First-principles data

According to DFT-r2SCAN, a phosphorus–vacancy defect pair (P(Se)–V(Se)) in 2H-WSe2 (2H stacking, cell parameters taken from experiment, defect charge -1) has a net atomic charge from Bader analysis for one Se atom 3.8 Å from the center of the defect of -0.55 e, a net atomic charge from Bader analysis for one W atom 3.8 Å from the center of the defect of 1.05 e, a Se Bader charge averaged over 2 atoms located 4.2 Å from the center of the defect of -0.57 e, a Se Bader charge averaged over 2 atoms located 4.3 Å from the center of the defect of -0.55 e, a net atomic charge from Bader analysis for one Se atom 4.8 Å from the center of the defect of -0.57 e and a net atomic charge from Bader analysis for one Se atom 4.9 Å from the center of the defect of -0.56 e.